{"compound": "tetragonal Ru4GeP", "space_group": "P4mm", "method": "PET-OMat-S (machine-learned potential)", "second-order elastic constant C44 [GPa]": 58.15, "ν_H": 0.330, "polycrystalline longitudinal sound velocity [km/s]": 5.878, "polycrystalline shear wave velocity [km/s]": 2.962, "Debye temperature derived from elastic moduli [K]": 407.3}
{"compound": "rhombohedral CSi9", "space_group": "R3m", "method": "PET-OMat-S (machine-learned potential)", "second-order elastic constant C44 [GPa]": 57.95, "ν_H": 0.238, "theoretical Vickers hardness (H_v, empirical model) [GPa]": 8.919, "polycrystalline longitudinal sound velocity [km/s]": 8.473, "polycrystalline shear wave velocity [km/s]": 4.967, "Debye temperature derived from elastic moduli [K]": 621.4}
{"compound": "trigonal ScGaAlN3", "space_group": "P3m1", "method": "MACE-MPA-0 (machine-learned potential)", "second-order elastic constant C44 [GPa]": 97.46, "ν_H": 0.285, "polycrystalline longitudinal sound velocity [km/s]": 8.575, "polycrystalline shear wave velocity [km/s]": 4.705, "Debye temperature derived from elastic moduli [K]": 726.3}
{"compound": "tetragonal HfZrN2", "space_group": "P4/mmm", "method": "PET-OMat-S (machine-learned potential)", "second-order elastic constant C44 [GPa]": 102.0, "ν_H": 0.274, "polycrystalline longitudinal sound velocity [km/s]": 6.374, "polycrystalline shear wave velocity [km/s]": 3.559, "Debye temperature derived from elastic moduli [K]": 516.9}
{"compound": "HfZrCo6B", "space_group": "P4mm", "method": "SevenNet-0 (machine-learned potential)", "remark": "doubtful: it relaxed to a cell whose proportions differ from the given one's by over 8%", "second-order elastic constant C44 [GPa]": 52.43}
{"compound": "trigonal Al2GaSb2As", "space_group": "P3m1", "method": "PBE+D3(BJ)", "second-order elastic constant C44 [GPa]": 27.52, "ν_H": 0.273, "theoretical Vickers hardness (H_v, empirical model) [GPa]": 4.546, "polycrystalline longitudinal sound velocity [km/s]": 4.633, "polycrystalline shear wave velocity [km/s]": 2.588, "Debye temperature derived from elastic moduli [K]": 285.1}
{"compound": "trigonal MgSnN2", "space_group": "P3m1", "method": "DFT-PBE", "remark": "doubtful", "second-order elastic constant C44 [GPa]": 48.85, "ν_H": 0.287, "polycrystalline longitudinal sound velocity [km/s]": 6.208, "polycrystalline shear wave velocity [km/s]": 3.394, "Debye temperature derived from elastic moduli [K]": 462.7}
{"compound": "rhombohedral Ni2Cu5", "space_group": "R-3m", "method": "MEAM (force field)", "second-order elastic constant C44 [GPa]": 51.60, "ν_H": 0.324, "polycrystalline longitudinal sound velocity [km/s]": 5.142, "polycrystalline shear wave velocity [km/s]": 2.626, "Debye temperature derived from elastic moduli [K]": 387.6}